DFT results

one adsorbed iron atom at a step with a triangular microfacet (B type) on the (0001) surface of titanium; transition-state theory on RPBE with PBEsol's prefactor (remark: the same calculation in r2SCAN+rVV10 missed its lab check on barriers; the adatom is metastable, as it's lower once it enters or rearranges the surface; functionals disagree on its spin; the prefactor is assumed, and may be tenfold off); step-down rate per path via exchange with a step-edge atom at 25 °C 2.8e+08 s⁻¹; step-down rate per path via exchange with a step-edge atom at 100 °C 1.7e+09 s⁻¹; step-down rate per path via exchange with a step-edge atom at 250 °C 1.4e+10 s⁻¹; step-down rate per path via exchange with a step-edge atom at 400 °C 4.6e+10 s⁻¹
single Mo adatom at an A step (with a square microfacet) of Ag(111); transition-state theory on RPBE with r2SCAN+rVV10's prefactor (remark: the same calculation in r2SCAN+rVV10 missed its lab check on barriers; the adatom is metastable, as it's lower once it enters or rearranges the surface; the prefactor is assumed, and may be tenfold off); step-down rate per path via exchange with a step-edge atom at 25 °C 2.5e+09 s⁻¹; step-down rate per path via exchange with a step-edge atom at 100 °C 8.5e+09 s⁻¹; step-down rate per path via exchange with a step-edge atom at 250 °C 3.4e+10 s⁻¹
lone Sn adatom at a step of Nb(110) whose edge runs along a close-packed row; transition-state theory on r2SCAN+rVV10 with PBEsol's prefactor (remark: this method missed its lab check on barriers; the program warned about an electronic state; the slab's magnetism may be an artefact; the prefactor is assumed, and may be tenfold off); step-down rate per path via exchange with a step-edge atom at 25 °C 730000 s⁻¹; step-down rate per path via exchange with a step-edge atom at 100 °C 1.3e+07 s⁻¹; step-down rate per path via exchange with a step-edge atom at 250 °C 3.7e+08 s⁻¹; step-down rate per path via exchange with a step-edge atom at 400 °C 2.3e+09 s⁻¹
single Ir adatom at an A step (with a square microfacet) of Pt(111); transition-state theory on r2SCAN+rVV10 with PBEsol's prefactor (remark: this method missed its lab check on barriers; functionals disagree on its spin; the slab's magnetism may be an artefact; the prefactor is assumed, and may be tenfold off); step-down rate per path via exchange with a step-edge atom at 25 °C 1.6e+10 s⁻¹; step-down rate per path via exchange with a step-edge atom at 100 °C 4.6e+10 s⁻¹; step-down rate per path via exchange with a step-edge atom at 250 °C 1.5e+11 s⁻¹
a single Mn adatom at an A step (with a square microfacet) of Zn(0001); transition-state theory on r2SCAN+rVV10 (remark: this method missed its lab check on barriers; the adatom is metastable, as it's lower once it enters or rearranges the surface; the prefactor is assumed, and may be tenfold off; only a scale, as the barrier is under 3 kT); step-down rate per path via exchange with a step-edge atom at 100 °C 2.2e+11 s⁻¹; step-down rate per path via exchange with a step-edge atom at 250 °C 4.5e+11 s⁻¹; step-down rate per path via exchange with a step-edge atom at 400 °C 6.7e+11 s⁻¹
single Pt adatom at an A step (with a square microfacet) of Pd(111); transition-state theory on PBEsol (remark: the same calculation in r2SCAN+rVV10 missed its lab check on barriers; the adatom is metastable, as it's lower once it enters or rearranges the surface; the prefactor is assumed, and may be tenfold off); step-down rate per path via exchange with a step-edge atom at 25 °C 1.2e+08 s⁻¹; step-down rate per path via exchange with a step-edge atom at 100 °C 8.4e+08 s⁻¹; step-down rate per path via exchange with a step-edge atom at 250 °C 7.5e+09 s⁻¹; step-down rate per path via exchange with a step-edge atom at 400 °C 2.5e+10 s⁻¹
lone Ti adatom at a step of Rh(100) whose edge runs along a close-packed row; transition-state theory on r2SCAN+rVV10 with PBEsol's prefactor (remark: this method missed its lab check on barriers; the program warned about an electronic state; the slab's magnetism may be an artefact; the prefactor is assumed, and may be tenfold off); step-down rate per path via exchange with a step-edge atom at 25 °C 0.69 s⁻¹; step-down rate per path via exchange with a step-edge atom at 100 °C 230 s⁻¹; step-down rate per path via exchange with a step-edge atom at 250 °C 180000 s⁻¹; step-down rate per path via exchange with a step-edge atom at 400 °C 7e+06 s⁻¹